Calculated properties

A Mn–B defect pair (MnGa–BGa) in gallium nitride (GaN) (charge +1, spin 3/2, about C1 symmetry, nucleus: Ga with 4 N at 1.93 to 2.00 Å, 3.11 Å from the atom with the most spin) was studied in DD-PBE0 on HSE06 geometries, where its nuclear quadrupole coupling constant (NQCC) of gallium-69 equals 15.1 MHz and its atomic spin population (Voronoi partitioning) equals 0.009 electrons.

Zn_i at the 30° Al-core Shockley partial in aluminum antimonide (AlSb) [F-43m] (Burgers vector 1/6⟨112⟩, line along ⟨110⟩, glide plane (111), core structure: glide set, with its core atoms paired along the line, one defect per 17.5 Å of line) was studied in r2SCAN, where its nearest-neighbor distance of Zn at the dislocation core, charge state 0 equals 2.84 angstrom, its net atomic charge of Zn at the dislocation core from Löwdin population analysis, charge state 0 equals 0.69 e, its distance r from the core center, most stable site, charge state 0 equals 1.6 angstrom and its Voronoi excess volume, before segregation, of its most favourable core site at charge 0 equals 5.2 %.

Within DD-r2SCAN, Ta on Hf's site next to interstitial H in HfZrO4 [Pc] (net spin 0 μB at charge 0 and 1 μB at charge -1, in a metastable form at charge -1) (remark: the host also self-traps holes; such values missed their lab check) is found to have a vertical emission energy for radiative hole capture at charge state -1 of 4.21 eV and an E$_{abs}$ for hole photoemission to the valence band from q = 0 (vertical) of 6.03 eV.

gaseous Ru(CO)3(NMe3) (name: tricarbonyl(trimethylamine)ruthenium) was studied in binary-encounter-Bethe (BEB) theory on G0W0 levels//ωB97X-D3(BJ) (remark: not checked against measurements), where its peak electron-impact TICS equals 27.6 Å² and its E(σ$_{max}$) for electron-impact ionization equals 80 eV.

Si on Hf's site next to a vacancy of Hf in HfO2 [Pca21] (charge -4, C1 symmetry, atom: the defect's Si, with 4 O and 1 Hf as neighbours) was studied in r2SCAN, where its largest wavenumber from the one-atom partial Hessian (rest of the lattice frozen) equals 763 cm^-1, its Einstein wavenumber along the intermediate principal axis (all other atoms fixed) equals 602 cm^-1 and its lowest principal Einstein frequency of the atom with the rest of the lattice held fixed equals 491 cm^-1.

Ir on Ti's site in rutile TiO2 [P42/mnm] (charge 0, spin 1/2, about C2h symmetry, nucleus: Ti with 6 O at 1.92 to 1.99 Å, 3.59 Å from the atom with the most spin, mean of 4 alike) was studied in r2SCAN on HSE06 geometries (remark: not checked against measurements), where its ⁴⁷Ti quadrupolar coupling constant equals -17.2 MHz.

An O atom (bonded to 2 Hf at 2.06 to 2.13 Å and 1 La at 2.24 Å; bonded to the added La; 2.8 Å into the amorphous HfO2 from the interface) at an O vacancy with 2 La in place of 2 Hf beside it (charge 0; 1.6 Å into the amorphous HfO2 from the interface) in a stack of amorphous HfO$_2$/amorphous In$_2$O$_3$ heterostructure was studied in r2SCAN ΔSCF on HSE06 geometries (remark: atoms' shifts narrowly missed their lab check; one small model of the interface; includes a wider rearrangement of the stack; includes this model's interface dipole), where its ΔBE(O 1s) vs. the interior mean of defect-free amorphous In$_2$O$_3$ equals -0.54 eV.

An O atom (bonded to 1 In and 2 Ga; 2.62 Å from the defect) at interstitial H (charge +1; as a hydroxyl; nearest metals Ga at 2.3 Å, Ga at 2.5 Å, Ga at 2.7 Å, In at 2.9 Å and In at 3.1 Å) in a-InGaO (In:Ga = 1:5) was studied in HSE06 on r2SCAN geometries (remark: such values missed their lab check; a learned potential made the glass), where its ¹⁷O quadrupole coupling constant (C_Q) equals 6.72 MHz.

A vacancy on the Zn sublattice (VZn) in zinc-blende ZnS [F-43m] (total magnetic moment 0 μB for q = 0 and 1 μB for q = -1) was studied in DD-r2SCAN (remark: one charge is never the lowest (negative U); such values missed their lab check), where its vertical PL energy, conduction band electron captured by the defect at q = 0 equals 0.28 eV and its E$_{abs}$ for hole photoemission to the valence band from q = 0 (vertical) equals 3.65 eV.

An O atom (bonded to 1 Ga and 3 Zn; 2.86 Å from the defect) at an O vacancy holding one H (charge +1; as H on metal; the missing O was bonded to 2 Ga and 1 Zn; nearest metals Ga at 1.8 Å, Ga at 1.8 Å, Zn at 2.6 Å, Zn at 3.2 Å and Ga at 3.4 Å) in amorphous In-Ga-Zn oxide (In:Ga:Zn = 1:3:6) was studied in HSE06 on r2SCAN geometries (remark: such values missed their lab check; a learned potential made the glass; the sign means little, as η is near 1), where its ¹⁷O quadrupole coupling constant (C_Q) equals -3.75 MHz.

Within r2SCAN on r2SCAN+rVV10 geometries, a C atom (bonded to 2 H, and to O and Si of the surface) of intact adsorbed CH2 on α-quartz SiO$_2$(0001) with a geminal silanol density of 9.7 nm⁻² (adsorption density 0.70 nm⁻²) (remark: at best metastable, as a reacted form is lower) is found to have an atoms-in-molecules (AIM) charge on C in the ground state of -0.23 e, a q$_{Bader}$(C) with the core hole (hole charge included) of -0.74 e and a ΔN$_{Bader}$ of the adsorbate (core-hole state minus ground state, overestimates charge transfer) of 0.61.

Within ωB97M-V/SMD//B3LYP-D4, the H$_3$PO$_4$-assisted hydrolysis of the Si-O bond of SiF$_3$-OH in aqueous solution (with 3 extra explicit water molecules and 1 M etchant, via an associative route) (remark: this method missed its lab check) is found to have a gas-phase electronic term ΔE‡_gas of the Gibbs energy of activation at 25 °C of -35.6 kJ mol⁻¹, an implicit solvation contribution to the free energy barrier at 25 °C of 9.5 kJ mol⁻¹, a ZPE contribution to ΔG‡ at 25 °C of 10.2 kJ mol⁻¹, a thermal enthalpy term ΔH‡_therm of the Gibbs energy of activation at 25 °C of -3.8 kJ mol⁻¹ and an entropy term (-TΔS) of the free energy barrier at 25 °C of 60.6 kJ mol⁻¹.